First-principles data

amorphous SiO2 with 4.1 OH per nm², reaction Mo(CO)6 → Mo(CO)5* + CO at a full inhibitor layer of bis(dimethylamino)dimethylsilane (bound by SiMe2(NMe2)2 + H* → SiC4H12N* + C2H7N; 2.1 per nm²), less one molecule per cell,, 1.45 nm² cell, gas at 10 Pa by transition-state theory on ωB97M-V//r²SCAN+rVV10 (remark: not checked against measurements; one patch of a glass that a learned potential made; the reference layer relaxed to a lower form; the slab has a lower form; with estimated vibrations) -> base-10 logarithm of the per-site net rate in s⁻¹ at 150 °C, assuming no competing reactions -8.2, base-10 logarithm of the per-site net rate in s⁻¹ at 250 °C, assuming no competing reactions -6.6, base-10 logarithm of the per-site net rate in s⁻¹ at 350 °C, assuming no competing reactions -5.5
β-Si$_3$N$_4$(0001) surface terminated with 6.0 OH nm⁻² and 6.0 NH nm⁻², reaction O-H* + Ru(dmbd)(CO)3 → O-Ru(CO)3(dmbd·H)* (Ru(dmbd)(CO)3 = tricarbonyl(2,3-dimethylbutadiene)ruthenium), surface cell area 1.50 nm², p = 10 Pa by transition-state theory on HSE06-D3(BJ)//r²SCAN+rVV10 (remark: r2SCAN+rVV10 missed its lab check on sticking probabilities; the product can fall back, so it assumes a further step that takes 1 s; the saddle may be that of another motion; the slab has a lower form) -> base-10 logarithm of the per-site net rate in s⁻¹ at 150 °C, assuming no competing reactions -11.9, base-10 logarithm of the per-site net rate in s⁻¹ at 250 °C, assuming no competing reactions -12.5, base-10 logarithm of the per-site net rate in s⁻¹ at 350 °C, assuming no competing reactions -12.9, base-10 logarithm of the per-site net rate in s⁻¹ at 450 °C, assuming no competing reactions -13.2
clean W(110) surface, reaction Mo(NMe2)4 → Mo(NMe2)3* + NMe2* (Mo(NMe2)4 = tetrakis(dimethylamido)molybdenum) at a full inhibitor layer of (dimethylamino)trimethylsilane (bound by SiMe3(NMe2) → SiC5H14N* + ½ H2; 2.0 per nm²), surface cell area 1.48 nm², p = 10 Pa by transition-state theory on r²SCAN+rVV10 (remark: not checked against measurements; a product has no bond to the surface, and might desorb; the inhibitors move aside, over an unknown barrier; the product can fall back, so it assumes a further step that takes 1 s; with estimated vibrations) -> base-10 logarithm of the per-site net rate in s⁻¹ at 150 °C, assuming no competing reactions -27.4, base-10 logarithm of the per-site net rate in s⁻¹ at 250 °C, assuming no competing reactions -23.4, base-10 logarithm of the per-site net rate in s⁻¹ at 350 °C, assuming no competing reactions -22.1
non-crystalline Al$_2$O$_3$ with 7.2 surface OH groups per square nanometer, reaction [C2H3O2]* + Mo(MeCp)(CO)2(NO) → [C2H3O2]Mo(MeCp)(CO)(NO)* + CO (Mo(MeCp)(CO)2(NO) = dicarbonyl(methylcyclopentadienyl)(nitrosyl)molybdenum) at a full inhibitor layer of acetic acid (bound by AcOH + OH* → C2H3O2* + H2O; 5.4 per nm²), surface cell area 1.11 nm², p = 10 Pa by transition-state theory on optB88-vdW//r²SCAN+rVV10 (remark: not checked against measurements; from a constrained structure, not a true saddle; one patch of a glass that a learned potential made; the reference layer relaxed to a lower form; the slab has a lower form; with estimated vibrations) -> base-10 logarithm of the per-site net rate in s⁻¹ at 150 °C, assuming no competing reactions -11.7, base-10 logarithm of the per-site net rate in s⁻¹ at 250 °C, assuming no competing reactions -9.9, base-10 logarithm of the per-site net rate in s⁻¹ at 350 °C, assuming no competing reactions -8.7
clean Ru(0001) surface, reaction Ru(PhEt)(Et-chd) → Ru(PhEt)* + Et-chd* (Ru(PhEt)(Et-chd) = (1-ethyl-1,4-cyclohexadiene)(ethylbenzene)ruthenium) at a full inhibitor layer of butylphosphonic acid (bound by BuPO3H2 → PC4H10O3* + ½ H2; 5.7 per nm²), less one molecule per cell,, surface cell area 1.57 nm², p = 10 Pa by transition-state theory on r²SCAN+rVV10 (remark: not checked against measurements; from a constrained structure, not a true saddle; the final products' energy is unknown; the inhibitors move aside, over an unknown barrier; the reference layer relaxed to a lower form; with estimated vibrations) -> base-10 logarithm of the per-site net rate in s⁻¹ at 150 °C, assuming no competing reactions -81.8, base-10 logarithm of the per-site net rate in s⁻¹ at 250 °C, assuming no competing reactions -66.3, base-10 logarithm of the per-site net rate in s⁻¹ at 350 °C, assuming no competing reactions -55.6
non-crystalline HfO$_2$ with 6.7 surface OH groups per square nanometer, reaction O-H* + Hf(MeCp)2Me(OMe) → O-Hf(MeCp)2Me* + MeOH (Hf(MeCp)2Me(OMe) = methoxo(methyl)bis(methylcyclopentadienyl)hafnium) at a full inhibitor layer of acetylacetone (enol) (bound by Hacac + OH* → C5H7O2* + H2O; 3.3 per nm²), less one molecule per cell,, surface cell area 1.19 nm², p = 10 Pa by transition-state theory on optB88-vdW//r²SCAN+rVV10 (remark: not checked against measurements; a spectator ligand has slipped on or left its metal; a surface atom is drawn up, over an unknown barrier; one patch of a glass that a learned potential made; with estimated vibrations) -> base-10 logarithm of the per-site net rate in s⁻¹ at 150 °C, assuming no competing reactions -17.8, base-10 logarithm of the per-site net rate in s⁻¹ at 250 °C, assuming no competing reactions -15.2, base-10 logarithm of the per-site net rate in s⁻¹ at 350 °C, assuming no competing reactions -13.4
bare Mo(110), reaction Mo(NtBu)2(NMe2)2 → Mo(NtBu)2(NMe2)* + NMe2* (Mo(NtBu)2(NMe2)2 = bis(tert-butylimido)bis(dimethylamido)molybdenum) at a full inhibitor layer of trimethoxy(propyl)silane (bound by Si(nPr)(OMe)3 → SiC5H13O2* + CH2O* + ½ H2; 2.0 per nm²), 1.54 nm² cell, gas at 10 Pa by transition-state theory on rev-vdW-DF2//r²SCAN+rVV10 (remark: not checked against measurements; a product has no bond to the surface, and might desorb; the inhibitors move aside, over an unknown barrier; the product can fall back, so it assumes a further step that takes 1 s; with estimated vibrations) -> base-10 logarithm of the per-site net rate in s⁻¹ at 150 °C, assuming no competing reactions -30.8, base-10 logarithm of the per-site net rate in s⁻¹ at 250 °C, assuming no competing reactions -27.9, base-10 logarithm of the per-site net rate in s⁻¹ at 350 °C, assuming no competing reactions -26.5
clean Cu(111) surface, reaction C2H5S* → C2H5* + S* at a full inhibitor layer of ethanethiol (bound by EtSH → C2H5S* + ½ H2; 6.1 per nm²), supercell area of 1.48 nm² by transition-state theory on r²SCAN+rVV10 (remark: this method missed its lab check on layers' densities and losses; a higher saddle may lie on the way; a surface atom is also pulled from its site; the product can fall back, so it assumes a further step that takes 1 s; the products may lie far above their lowest places) -> base-10 logarithm of the per-site net rate in s⁻¹ at 150 °C, assuming no competing reactions -8.3, base-10 logarithm of the per-site net rate in s⁻¹ at 250 °C, assuming no competing reactions -6.7, base-10 logarithm of the per-site net rate in s⁻¹ at 350 °C, assuming no competing reactions -5.7, base-10 logarithm of the per-site net rate in s⁻¹ at 450 °C, assuming no competing reactions -4.9